At the HSE06 level, CaZnO$_{2}$ (space group P4/mmm) shows a compression modulus of 121 GPa.
At the MACE-MPA-0 (machine-learned potential) level, Zr3AgZn2 (space group P4mm) shows a compression modulus of 90 GPa.
At the MACE-MPA-0 (machine-learned potential) level, IrGe (space group P2$_{1}$3) shows a compression modulus of 214 GPa.
At the PET-OMAD-S+D3(BJ) (machine-learned potential) level, Ba2HfSe4 (space group I4/mmm) shows a compression modulus of 57 GPa.
According to PET-OMat-S (machine-learned potential), CaNiGeSi2 (space group I4mm) has a compression modulus of 88 GPa.
At the PBEsol level, VRuNi2 (space group P4/mmm) shows a compression modulus of 264 GPa.
At the PET-MAD-S 1.6 (machine-learned potential) level, WNbSiN (space group Pmm2) shows a compression modulus of 239 GPa.
At the PBEsol level, ZrIrBi (space group F$\bar{4}$3m) shows a compression modulus of 148 GPa.
According to BLYP, ordered PbGe$_{0.25}$Sn$_{0.75}$ (space group P$\bar{4}$3m) has a compression modulus of 26 GPa.
At the PBEsol level, ZrNb$_{3}$C$_{4}$ (space group I4/mmm) shows a compression modulus of 299 GPa.
At the PET-OMat-S (machine-learned potential) level, BaPtZn (space group P63/mmc) shows a compression modulus of 50 GPa.
According to PET-MAD-S 1.6+D3(BJ) (machine-learned potential), HgZn3S3Te (space group R3m) has a compression modulus of 63 GPa.
According to PET-OMat-S+D3(BJ) (machine-learned potential), Ga$_{3}$AlN$_{2}$P$_{2}$ (space group Cm) has a compression modulus of 112 GPa.
According to PET-OMat-S (machine-learned potential), Mg$_{3}$Pd$_{2}$CuGa$_{3}$ (space group P$\bar{6}$2m) has a compression modulus of 80 GPa.
According to PBEsol, Pt$_{4}$Pd$_{6}$LiAg (space group I4/mmm) has a compression modulus of 187 GPa.
According to PET-MAD-S 1.6 (machine-learned potential), Sn$_{2}$SiGe$_{3}$ (space group P3m1) has a compression modulus of 57 GPa.
According to PBEsol, CaIr$_{2}$O$_{6}$ (space group P$\bar{3}$1m) has a compression modulus of 103 GPa.
At the PET-OMAD-S (machine-learned potential) level, Y3AlN (space group Pm-3m) shows a compression modulus of 88 GPa.
At the PBEsol level, rhombohedral Sn4SSeTe2 (space group R-3m) shows a compression modulus of 52 GPa.
At the PET-OMat-S (machine-learned potential) level, Ca$_{4}$ZnAl (space group P4/mmm) shows a compression modulus of 25 GPa.
According to MACE-MPA-0+D3(BJ) (machine-learned potential), As$_{4}$Se$_{3}$ (space group R$\bar{3}$m) has a compression modulus of 54 GPa.
At the HSE06 level, Ti3GaC (space group Cmcm) shows a compression modulus of 164 GPa.
According to PET-OMAD-S (machine-learned potential), Na$_{3}$ScO$_{3}$ (space group Pm$\bar{3}$m) has a compression modulus of 95 GPa.
According to SevenNet-0 (machine-learned potential), ScMo$_{2}$Al$_{4}$ (space group I4/mmm) has a compression modulus of 130 GPa.
At the SevenNet-0 (machine-learned potential) level, Sc$_{2}$Ga$_{2}$InN$_{5}$ (space group Immm) shows a compression modulus of 192 GPa.
At the PBEsol level, CoNi$_{2}$RhAl$_{4}$ (space group Pmmm) shows a compression modulus of 187 GPa.
At the MACE-MPA-0 (machine-learned potential) level, NbW$_{4}$ (space group I4/m) shows a compression modulus of 331 GPa.
At the r²SCAN level, MgTi$_{3}$N (space group Pm$\bar{3}$m) shows a compression modulus of 149 GPa.
At the PET-OMAD-S (machine-learned potential) level, ordered PbS$_{0.5}$Se$_{0.5}$ (space group R$\bar{3}$m) shows a compression modulus of 50 GPa.
According to MACE-MPA-0 (machine-learned potential), Co$_{2}$PdSn$_{4}$ (space group R$\bar{3}$m) has a compression modulus of 99 GPa.
According to PET-OMAD-S+D3(BJ) (machine-learned potential), H2AlCl5 (space group P1) has a compression modulus of 7 GPa.
At the rev-vdW-DF2 level, K$_{2}$PtSeS (space group C2/c) shows a compression modulus of 35 GPa.